DFT (PBEsol) predicts that Zn on the Cd site (Zn$_\text{Cd}$) in zincblende CdTe (neutral) (remark: its small supercell probably lowers the symmetry; a lower structure may have been missed; this charge state may not be the stable one) has a radial distance R of the 4 nearest Te atoms from Zn of 2.66 Å and a Zn–Te bond-stretching stiffness for each of the 4 Te atoms closest to Zn of 3.0 eV/Å².